Calculated properties

At the PBEsol0 level, Sn₂PbBaS₄ in C2/m shows a theoretical smallest valence-to-conduction band gap at the same k-point of 1.965 eV.
According to DFT (PBE), Re₂SeTe₃ in P3m1 has a density of states N(E) averaged over approximately E_F ± 0.2 eV of 0.982 states/eV per atom, a spin polarization near the Fermi level of 6.45 % and a maximum spin magnetic moment on a single atom of 0.547 μ_B.
At the DFT (PBEsol) level, AlGa₂PAs₂ in C2 (+0.75% (001) biaxial strain) shows a maximum first-shell As–neighbour separation r_max of 2.460 Å and a strain perpendicular to the (001) plane of -0.711 %.
At the DFT (PBE) level, Sn₃SiO₈ in Cmmm shows a mean atomic volume of 11.4 Å³ per atom.